Calculated properties

α-aluminium oxide, Al vacancy (V(Al)), charge -1, spin 1, about C1 symmetry, nucleus: Al with 6 O at 1.82 to 1.97 Å, 1.93 Å from the atom with the most spin / r²SCAN on HSE06 geometries / ²⁷Al nuclear quadrupole coupling constant (NQCC) 3.05 MHz / integrated spin magnetization in the atom's Voronoi volume -0.005 electrons
non-crystalline In-Ga oxide of metal composition In:Ga = 2:1, O vacancy (charge +1; the missing O was bonded to 3 In; nearest metals In at 1.9 Å, In at 2.1 Å, In at 2.3 Å, In at 3.4 Å and In at 3.4 Å) / r²SCAN (remark: not checked against measurements; a learned potential made the glass; this form is never the stable one in HSE06) / rms EPR linewidth ΔB_rms (whole pattern, In, Ga and H hyperfine structure) 307.3 mT / standard deviation of the complete electron paramagnetic resonance line shape from hyperfine coupling to all indium, gallium and hydrogen nuclei but the single largest contributor 69.2 mT / participation ratio (PR) of the spin density as a fraction of a roughly 180-atom cell 0.050
step in which adsorbed Al(CH₃)₃ and adsorbed CuCl react to give adsorbed Al(CH₃)₃Cl and adsorbed Cu on Al-terminated θ-CuAl₂(001) / optB88-vdW//rev-vdW-DF2 (remark: this method puts whole depositions too far uphill; the surface itself rearranges) / reaction energy relative to isolated adsorbed species, without coadsorbate interactions 0.08 eV
AlEt3 adsorbed on bare monoclinic HfO2(-111), coverage 0.76 × 10¹⁴ cm⁻², molecular state / RPBE-D3//r²SCAN+rVV10 (remark: not checked against measurements; counts from the monomer, though the vapour can be largely dimers) / E_ads (negative for stable adsorption) -2.16 eV
gas-phase dissociation As(OEt)3 → As(OEt)2 + OEt / B2GP-PLYP-D3(BJ)//ωB97X-D3(BJ) (remark: not checked against measurements; a structure keeps a stray imaginary mode) / BDE at 0 K 3.32 eV
gas-phase reaction cyclo[CHCHCHCHCHCHCHCH] → cyclo[CCHCHCCHCHCHCH] + H2 / RPBE//PBE0-D3(BJ) (remark: the same calculation in ωB97M-V missed its lab check on main-group barriers) / ΔH‡(298 K), single step 424.6 kJ mol⁻¹
W(NtBu)2(NMe2)2 adsorbed on Si(100)-(2×1), with one H on each dimer atom, coverage 0.42 × 10¹⁴ cm⁻², molecular state / rev-vdW-DF2//r²SCAN+rVV10 (remark: not checked against measurements) / E_ads (negative for stable adsorption) -0.63 eV
the gas-phase dissociative ionization e⁻ + Ir(MeCp)2 → Ir(MeCp)⁺ + MeCp + 2 e⁻ / ωB97M-V//ωB97X-D3(BJ) (remark: not checked against measurements) / reaction threshold energy from thermochemistry at 0 K 10.82 eV